compound; case; method; remark; relative energy (polar Pca2_1 film = 0) [meV per formula unit]
ZrO₂ in the tetragonal P42/nmc phase; lattice-matched to the polar phase's (101) plane under +2% biaxial strain, in its own preferred orientation by energy; HSE06 on r²SCAN+rVV10 geometries; the same calculation in r2SCAN+rVV10 missed its lab check; 20.5
Gd-doped antipolar orthorhombic Pbca Hf₀.₅Zr₀.₅O₂ with 12.5% Gd on the cation sites and 3.12% charge-compensating O vacancies on the O sites; on a (111) polar-phase template at -2% epitaxial strain, in its own energetically favored orientation, one Hf₁₄Zr₁₄Gd₄O₆₂ quasirandom configuration; DFT-LDA; not checked against measurements; 4.7
polar o-HfO₂ co-doped on the cation sublattice with Al (6.25%) and Ta (6.25%); on a (001) polar-phase template at -2% epitaxial strain, in its own energetically favored orientation, one Hf₂₈Al₂Ta₂O₆₄ quasirandom configuration; r²SCAN+rVV10; not checked against measurements; -14.0
P42/nmc tetragonal ZrO₂, La on 12.5% of cation sites, compensating O vacancies on 3.12% of O sites; on a (111) polar-phase template at 0% epitaxial strain, in its own energetically favored orientation, one Zr₂₈La₄O₆₂ quasirandom configuration; r²SCAN; "the same calculation in r2SCAN+rVV10 missed its lab check; the polar phase is strongly distorted"; -23.5
Y-doped antipolar orthorhombic Pbca HfO₂ with 12.5% Y on the cation sites and 3.12% charge-compensating O vacancies on the O sites; on a (001) polar-phase template at +2% epitaxial strain, in its own energetically favored orientation, one Hf₂₈Y₄O₆₂ quasirandom configuration; GGA-PBEsol; not checked against measurements; -17.6
monoclinic (P21/c) HfO2 with Sc on 6.25% of the cation sites and compensating vacancies on 1.56% of the O sites; clamped to the polar phase's (001) plane at -1% biaxial strain, in its own lowest orientation, one quasi-random Hf30Sc2O63 cell; DFT-LDA; not checked against measurements; -39.5
vacancy-compensated Ga-doped ZrO₂ (monoclinic, P21/c) with 12.5% Ga on cation sites and 3.12% vacancies on O sites; on a (001) polar-phase template at 0% epitaxial strain, in its own energetically favored orientation, one Zr₂₈Ga₄O₆₂ quasirandom configuration; GGA-PBEsol; "not checked against measurements; the polar phase is strongly distorted"; -22.4
N-doped Pca2₁ HfO₂ with N substituting on 3.12% of the anion sublattice and compensating O vacancies on 1.56% of O sites; Hf₃₂O₆₁N₂ cell, energetically most favorable orientation of this phase when held to the polar phase's (001) plane at 0% equibiaxial strain; HSE06 on r²SCAN+rVV10 geometries; not checked against measurements; 0.0